HSE06+SOC gives holes in the valence band of Sr3Ta2O8 (R-3m) a S (900 K, doping 1e+18 cm⁻³) of 854 μV K⁻¹, a S (900 K, doping 1e+19 cm⁻³) of 656 μV K⁻¹, a S (900 K, doping 1e+20 cm⁻³) of 457 μV K⁻¹ and a S (900 K, doping 1e+21 cm⁻³) of 259 μV K⁻¹. r2SCAN+SOC gives electrons in ZnMoO4 (P-1) (remark: The electrons are so heavy that they may hop rather than move in bands, which the calculation assumes) a S (900 K, doping 1e+18 cm⁻³) of -764 μV K⁻¹, a S (900 K, doping 1e+19 cm⁻³) of -565 μV K⁻¹, a S (900 K, doping 1e+20 cm⁻³) of -367 μV K⁻¹ and a S (900 K, doping 1e+21 cm⁻³) of -168 μV K⁻¹. HSE06+SOC gives holes in the valence band of α-quartz BeF2 (P3121) (remark: The holes are so heavy that they may hop rather than move in bands, which the calculation assumes) a S (900 K, doping 1e+18 cm⁻³) of 928 μV K⁻¹, a S (900 K, doping 1e+19 cm⁻³) of 730 μV K⁻¹, a S (900 K, doping 1e+20 cm⁻³) of 532 μV K⁻¹ and a S (900 K, doping 1e+21 cm⁻³) of 333 μV K⁻¹. r2SCAN+SOC gives electrons in dolomite-type SrSn(BO3)2 (R-3) a S (900 K, doping 1e+18 cm⁻³) of -594 μV K⁻¹, a S (900 K, doping 1e+19 cm⁻³) of -397 μV K⁻¹, a S (900 K, doping 1e+20 cm⁻³) of -210 μV K⁻¹ and a S (900 K, doping 1e+21 cm⁻³) of -76 μV K⁻¹.